First-principles data

| Formula | Symmetry | Case | Method | Result |
|---|---|---|---|---|
| strontium lanthanum aluminum oxide (Sr₆La₂Al₄O₁₅) | #9 | (001)-oriented surface | r2SCAN | surface formation energy 1.14 J/m2 |
| cesium protactinium oxide (CsPaO₃) | #148 | temperature: 300, mass of: Pa, mass: 180.9 | Boltzmann equation in the hybrid HSE06, with Pa's mass set to 180.9 | ⟨κ_l⟩ (300 K, BTE, HSE06, one element assigned a different mass) 2.31 W/mK; phonon thermal conductivity κ_ph in the best heat-conducting direction at 300 K from HSE06 Boltzmann transport, with the mass of one atomic species altered 3.04 W/mK; lowest directional κ_L at 300 K from the HSE06 phonon Boltzmann transport equation with one element's mass modified 0.86 W/mK; κ_ph along the most conductive direction divided by κ_ph along the least conductive at 300 K (Peierls–Boltzmann equation, HSE06, one element's mass artificially changed) 3.54; HSE06-BTE mean phonon thermal conductivity κ_ph at 300 K with no isotope disorder and the mass of one element substituted 2.31 W/mK; mean relative phonon linewidth at 300 K (BTE, HSE06, one element's mass changed) 2.70 % |